DFT results

[TASK] an O vacancy with 2 Al in place of Hf and Zr beside it near the interface of orthorhombic Hf0.5Zr0.5O2(100) on amorphous SiO2, 0.3 Å into the orthorhombic Hf0.5Zr0.5O2 from interface 1 (remark: one site in one model; shallow levels aren't counted): stable charge with the Fermi level at the VBM of orthorhombic Hf0.5Zr0.5O2 = 2 e, stable charge with the Fermi level at the CBM of orthorhombic Hf0.5Zr0.5O2 = -2 e